First-principles data

Ti<sub>2</sub>Fe<sub>2</sub>Ir<sub>2</sub>ZnAl [P-4m2] / r2SCAN meta-GGA / bulk resistivity times mean free path along the axis where the product is largest 73.7 ×10⁻¹⁶ Ω m² / spin polarization P of the electric current 61 %
Pd<sub>6</sub>Pt<sub>2</sub>Bi [C2/m] / r2SCAN meta-GGA / average Bader charge of Pd -0.04 e / average Bader charge of Pt -0.31 e / average Bader charge of Bi 0.86 e
V6Zn2C [P-62m] / r2SCAN meta-GGA / V<sub>zz</sub>(Zn) 5.38 ×10²¹ V/m² / η of the EFG at Zn 0.00 / absolute value of the nuclear quadrupole coupling constant of zinc 15.9 MHz / highest Zn NQR frequency 4.77 MHz / V<sub>zz</sub>(C) -0.45 ×10²¹ V/m² / η of the EFG at C 0.00
La<sub>3</sub>RuTl [P6<sub>3</sub>/m] / r2SCAN meta-GGA / DOS at the Fermi level 0.37 per eV per atom
Sr<sub>2</sub>IrIn<sub>3</sub> [P6<sub>3</sub>/mmc] / r2SCAN meta-GGA / n(Ir 5d) per atom summed over filled states 8.3 / normalized first moment of the occupied Ir 5d projected density of states about E<sub>F</sub> -1.90 eV / n(In 5s) per atom summed over filled states 1.2 / normalized first moment of the occupied In 5s projected density of states about E<sub>F</sub> -5.59 eV / n(In 5p) per atom summed over filled states 2.5 / normalized first moment of the occupied In 5p projected density of states about E<sub>F</sub> -2.48 eV
HfCoNiPt [Pmmm] / r2SCAN meta-GGA / DOS at the Fermi level 0.31 per eV per atom
Y3RhPt [P21/c] / r2SCAN meta-GGA / average atomic basin volume of yttrium from Bader analysis 17.9 Å³ / average atomic basin volume of rhodium from Bader analysis 32.4 Å³ / average atomic basin volume of platinum from Bader analysis 36.5 Å³
RhNb<sub>4</sub>S<sub>8</sub> [P6<sub>3</sub>/mmc] / r2SCAN meta-GGA / average atomic basin volume of rhodium from Bader analysis 14.3 Å³ / average atomic basin volume of niobium from Bader analysis 13.0 Å³ / average atomic basin volume of sulfur from Bader analysis 20.8 Å³
Ti<sub>2</sub>AgZn<sub>3</sub> [P4/mmm] / r2SCAN meta-GGA / reflectivity for light of wavelength 450 nm 48 % / reflectivity for light of wavelength 550 nm 51 % / reflectivity for light of wavelength 633 nm 58 % / reflectivity for light of wavelength 650 nm 59 %
Ba<sub>2</sub>Mg<sub>3</sub>H<sub>10</sub> [C2/m] / HSE06 hybrid DFT / theoretical E<sub>g</sub> (direct) 4.47 eV / theoretical band-gap energy (incl. SOC) 4.03 eV
Ba2NiPtO6 [Fm-3m] / r²SCAN+U (remark: metallic, and in good metals electrons carry most of the heat) / ratio of bulk modulus to shear modulus 1.96 / P-wave velocity V<sub>P</sub> 5.44 km s⁻¹ / transverse sound velocity 3.00 km s⁻¹ / average speed of sound 3.34 km s⁻¹ / Debye temperature 422 K / minimum lattice contribution to the thermal conductivity 1.1 W/m·K
NiPdZn<sub>2</sub> [P4/mmm] / r2SCAN meta-GGA / ε<sub>2</sub> at 3 eV excluding the intraband (Drude) term 9.0 / ε<sub>2</sub> at 5 eV excluding the intraband (Drude) term 6.7
V6CoAl [Pm-3] / r2SCAN meta-GGA / atomic volume 12.9 Å³/atom
CaCuGe<sub>2</sub>O<sub>6</sub> [C2/c] / r²SCAN+U / distance to the convex hull 58 meV/atom / mass density 4.35 g/cc
Ni<sub>4</sub>Pd<sub>2</sub>O<sub>9</sub> [P-3c1] / r²SCAN+U / formation energy -0.87 eV per atom
Ca<sub>8</sub>RhAu<sub>2</sub> [C2/m] / r2SCAN meta-GGA / ε<sub>2</sub> at 0.5 eV excluding the intraband (Drude) term 63 / ε<sub>2</sub> at 0.75 eV excluding the intraband (Drude) term 37 / ε<sub>2</sub> at 1 eV excluding the intraband (Drude) term 26 / ε<sub>2</sub> at 1.25 eV excluding the intraband (Drude) term 19 / ε<sub>2</sub> at 1.5 eV excluding the intraband (Drude) term 15 / ε<sub>2</sub> at 2 eV excluding the intraband (Drude) term 8.0